Computed values

| Compound | Theory | Result |
|---|---|---|
| hexagonal C(0001)/GaSe(0001) (P6₃/mmc) junction | r²SCAN+rVV10 | smallest cross-interface atomic separation 3.57 angstrom; interface dipole potential -0.223 eV |
| trigonal TiTe₂(0001)/tetragonal La₂Pd₂O₅(100) junction | r²SCAN+rVV10 | smallest cross-interface atomic separation 2.01 angstrom; interface dipole potential 1.60 eV |
| fcc Pt(100)/cubic SrTiO₃(100) junction, lattice match 4 | r²SCAN+rVV10 | smallest cross-interface atomic separation 2.07 angstrom; interface dipole potential 1.13 eV |
| face-centered cubic Ag(111)/trigonal GaPO₄(0001) junction | r²SCAN+rVV10 | smallest cross-interface atomic separation 2.32 angstrom; interface dipole potential -2.26 eV |
| TiSi₂(010) (Fddd)/rhombohedral ZnSnF₆(01-12) junction | r²SCAN+rVV10 | smallest cross-interface atomic separation 1.85 angstrom; interface dipole potential -2.23 eV |
| cubic ThN(110)/monoclinic SrNb₂O₆(101) junction | r²SCAN+rVV10 | smallest cross-interface atomic separation 2.02 angstrom; interface dipole potential -1.14 eV |
| cubic BaMoO₃(100)/tetragonal PbTiO₃(100) junction | r²SCAN+rVV10 | smallest cross-interface atomic separation 1.98 angstrom; interface dipole potential -2.50 eV |
| cubic V₃Si(100)/orthorhombic Ba₅Sb₄(100) junction | r²SCAN+rVV10 | smallest cross-interface atomic separation 2.73 angstrom; interface dipole potential 0.259 eV |
| α-Al(100)/tetragonal CuGaTe₂(103) junction, lattice match 3 | r²SCAN+rVV10 | smallest cross-interface atomic separation 2.47 angstrom; interface dipole potential -0.194 eV |
| hexagonal La(0001)/hexagonal Al₅C₃N(0001) junction | r²SCAN+rVV10 | smallest cross-interface atomic separation 2.82 angstrom; interface dipole potential 0.527 eV |
| I4/mmm WSi2(110) on Cm InGa3N4(010) [wurtzite (11-20)] | r²SCAN+rVV10 | smallest cross-interface atomic separation 1.81 angstrom; interface dipole potential 0.212 eV |
| cubic ScAl₃(100)/TiO₂(100) (P4₂/mnm) junction | r²SCAN+rVV10 | smallest cross-interface atomic separation 1.85 angstrom; interface dipole potential -1.75 eV |
| tetragonal FePd(100)/monoclinic LaTaO₄(001) junction | r²SCAN+rVV10 | smallest cross-interface atomic separation 1.99 angstrom; interface dipole potential 1.75 eV |
| Pm-3m Sc3InN(100) on Pmc21 ScAlN2(010) [wurtzite (10-10)] | r²SCAN+rVV10 | smallest cross-interface atomic separation 2.13 angstrom; interface dipole potential 1.73 eV |
| hexagonal NbN(10-11)/orthorhombic Sb₂S₃(100) junction | r²SCAN+rVV10 | smallest cross-interface atomic separation 2.35 angstrom; interface dipole potential -0.102 eV |
| P-62m Pd2Si(10-10) on P63/m Nb3Se4(10-10) | r²SCAN+rVV10 | smallest cross-interface atomic separation 2.55 angstrom; contact potential difference Φ(film) − Φ(substrate) 1.01 eV |